Calculated properties

crystal & symmetry & functional & result \\
\hline
W2ReC3 & P-6m2 & DFT-r2SCAN & B$_{0}$ 415 GPa \\
CuAsTeSe(001) surface & P2$_{1}$/m, No. 11 & DFT-r2SCAN & work function Φ 4.41 eV \\
La$_{3}$SbTe$_{2}$ & Immm, No. 71 & r²SCAN+rVV10 & total magnetic moment per atom 0.00 μ_B/atom \\
ZnAu$_{2}$SnS$_{4}$ & C2/m, No. 12 & DFT-r2SCAN & B$_{0}$ 69 GPa \\